First-principles data

At the r2SCAN on HSE06 geometries level, an In substitutional on Hf adjacent to a Li interstitial (In$_\text{Hf}$–Li$_\text{i}$) in monoclinic HfO$_2$ (charge -1, spin 1/2, about C1 symmetry, nucleus: Hf with 7 O at 2.04 to 2.24 Å, 3.31 Å from the atom with the most spin) (remark: hardly checked against measurements for such a metal; this charge is never the stable one; the orbital term is left out, and may be large; the isotropic part lacks core polarization) shows a ¹⁷⁷Hf Fermi contact hyperfine interaction of 9.18 MHz and a ¹⁷⁷Hf dipolar HFC A$_{dip}$ (A∥ = A$_{iso}$ + 2A_dip) of -0.83 MHz.
At the DD-PBE0 on HSE06 geometries level, a B substitutional on Si adjacent to a B substitutional on Si (B$_\text{Si}$–B$_\text{Si}$) in HfSiO$_4$ (I4$_1$/amd) (charge -1, spin 1/2, about C1 symmetry, nucleus: Hf with 8 O at 2.08 to 2.37 Å, 2.32 Å from the atom with the most spin) (remark: this charge is never the stable one; the isotropic part lacks core polarization) shows a ¹⁷⁷Hf Fermi contact hyperfine interaction of -11.9 MHz and a ¹⁷⁷Hf dipolar HFC A$_{dip}$ (A∥ = A$_{iso}$ + 2A_dip) of -0.54 MHz.